DFT results

| Crystal | Symmetry | Case | Method | Result |
|---|---|---|---|---|
| Pb3ZrTi2O9 | P4/mmm | - | LDA | cell length a 3.985 Å; c-axis lattice parameter 11.84 Å; calculated density 8.414 g/cc; mean nearest-neighbour (NN) spacing 2.111 Å |
| MgAl | R-3m | +1% [1-100] uniaxial strain | PBEsol | cell length a 3.057 Å; c-axis lattice parameter 14.37 Å; calculated density 2.211 g/cc; mean nearest-neighbour (NN) spacing 2.968 Å; shortest bond length from Mg to its first coordination sphere 2.968 Å; longest Mg–neighbour distance in the first coordination sphere 3.057 Å |
| AsTaTe4 | Cmmm | at 0.5 GPa | PBE | cell length a 9.637 Å; unit-cell parameter b 9.765 Å; c-axis lattice parameter 3.969 Å; calculated density 6.815 g/cc; mean nearest-neighbour (NN) spacing 2.787 Å |
| Li2F | P-3m1 | - | PBEsol | cell length a 2.853 Å; c-axis lattice parameter 5.020 Å; calculated density 1.543 g/cc; mean nearest-neighbour (NN) spacing 2.017 Å; shortest bond length from Li to its first coordination sphere 2.017 Å; longest Li–neighbour distance in the first coordination sphere 2.017 Å |